Calculated properties

HSE06 run on GaN, Mn on the Ga site paired with B on the Ga site (Mn(Ga)–B(Ga)), charge -1, spin 5/2, about C1 symmetry, nucleus: Ga with 4 N at 1.91 to 1.96 Å, 3.2 Å from the atom with the most spin (remark: the isotropic part lacks core polarization) finished: ⁶⁹Ga isotropic hyperfine coupling = 7.96 MHz, b(⁶⁹Ga) (axial hf term, A∥ = a + 2b) = 0.60 MHz
PBEsol on HSE06 geometries run on β-Ga2O3, S on the O site paired with Li on the Ga site (S(O)–Li(Ga)), charge -1, spin 1/2, on the Ga site with 4 O at a mean 1.84 Å and the O site with 3 Ga at a mean 1.91 Å, about Cs symmetry, nucleus: Ga with 5 O at 1.94 to 2.13 Å and 1 S at 2.30 Å, 2.3 Å from the atom with the most spin, mean of 2 alike (remark: this charge is never the stable one; the isotropic part lacks core polarization) finished: ⁶⁹Ga isotropic hyperfine coupling = -64.2 MHz, b(⁶⁹Ga) (axial hf term, A∥ = a + 2b) = -0.81 MHz